cubic GaN crystal with 10^16.5 magnesium atoms per cubic centimeter, grown at 1200 °C and anion share 1 in a hydrogen ambient of 10^−1 bar and subsequently heat-treated at 900 °C
functional: VASP (PBEsol)
remark: hydrogen from H2 or its compound with the anion, whichever gives it the lower chemical potential
acceptor energy level: 0.127 eV

WS2:Nb ([Nb] = 10^19.5 cm⁻³, growth temperature 1100 °C, anion share 0.5)
functional: HSE06 with charged-cell correction
acceptor energy level: 0.177 eV

12% WSe2-alloyed WS2:Nb (N_Nb = 10^20.6 cm⁻³, T_growth = 1000 °C, anion share = 0.75)
functional: HSE06 with charged-cell correction
acceptor energy level: 0.173 eV

SnS, doped with 10^18.7 cm⁻³ Li, grown at 300 °C with anion share 0.9
functional: HSE (33% exact exchange) with charged-cell correction
acceptor energy level: 0.00139 eV